{"compound": "Ca3 Ge2", "space_group": "#127", "method": "r2SCAN meta-GGA", "average volume of calcium atoms by Bader partitioning [Å3]": 16.8, "average volume of germanium atoms by Bader partitioning [Å3]": 40.3}
{"compound": "Ba3BiAs4", "space_group": "Immm", "method": "r²SCAN+rVV10", "elastic modulus c11 [GPa]": 59.3, "elastic modulus c12 [GPa]": 27.3, "elastic modulus c13 [GPa]": 22.7, "elastic modulus c22 [GPa]": 83.7, "elastic modulus c23 [GPa]": 41.1, "elastic modulus c33 [GPa]": 69.6}
{"compound": "B1 Li1 Si2", "space_group": "#137", "method": "r2SCAN meta-GGA", "CBM effective mass [m_e]": 0.53}
{"compound": "C1 S2 Sc3", "space_group": "#12", "method": "r2SCAN meta-GGA", "ΔE_f [eV per atom]": -1.8}